Computed values

With HISS, we obtain for an O vacancy near the interface of Al2O3 on GaN(0001) (4.8 Å into the amorphous Al2O3 from interface 1, the Ga face, (0001), of GaN against Al2O3, at a site bonded to 3 Al) (remark: one site in one model; a metastable level in HSE06; not converged with the cell's size; the same calculation in HSE06 missed its lab check) a transition level above valence band of GaN (+1/0) of 2.04 eV.